Formula & Case & Functional & Remark & Result \\
\hline
α-cristobalite SiO2(101) with 4.9 single silanols per nm² & gain peak (mostly the O-H stretch of OH bonded to Hf) in the infrared difference spectrum (after less before, reacting groups only, field normal to the surface, 20 cm-1 line width) of the step Hf-O-H* + HfCl4 → Hf-O-HfCl3* + HCl (earlier: HfCl4 binds at O-H and loses Cl as HCl, then H2O replaces the grafted group's Cl with OH, releasing HCl (three times)), 1.6 nm² cell & r2SCAN+rVV10 & such values missed their lab check in r2SCAN+rVV10; the product may have lower forms & harmonic wavenumber 3860 1/cm \\
(001) face of silicon (2×1 structure, rest of the surface covered with H) & band of the rock of SiH2 bonded to Ge and Si (mixed with the rock of SiH3 bonded to Si; motion of the slab's own bonds; one mode per cell) at the reacting site after the step Si2H6(g) → Si2H5* + H* (at the two atoms of one dimer (bare Si and bare Ge)), 2.4 nm² cell & r2SCAN+rVV10 & the product may have lower forms; less sure, as it couples to atoms that were held & harmonic wavenumber 337 1/cm; harmonic wavenumber with deuterium substituted for hydrogen 245 1/cm \\